DFT results

Si on Al's site next to a vacancy of Al in wurtzite AlN (P63mc) (charge -1, spin 1/2, about C1 symmetry, nucleus: Al with 4 N at 1.86 to 1.89 Å, 1.88 Å from the atom with the most spin) was studied in PBEsol on HSE06 geometries (remark: the isotropic part lacks core polarization), where its ²⁷Al Fermi contact coupling A$_{iso}$ equals -18.5 MHz and its axial part b of the aluminum-27 hyperfine interaction (A∥ = A$_{iso}$ + 2b) equals 1.07 MHz.
Within PBEsol on HSE06 geometries, a pair made of a vacancy on the Al sublattice and Hf substituting for Al ($\mathrm{V_{Al}}$–$\mathrm{Hf_{Al}}$) in alpha-Al$_{2}$O$_{3}$ (No. 167) (charge 0, spin 1, about C1 symmetry, nucleus: Al with 6 O at 1.82 to 1.98 Å, 1.93 Å from the atom with the most spin, mean of 2 alike) (remark: the isotropic part lacks core polarization) is found to have a ²⁷Al Fermi contact coupling A$_{iso}$ of -9.19 MHz and an axial part b of the aluminum-27 hyperfine interaction (A∥ = A$_{iso}$ + 2b) of 0.41 MHz.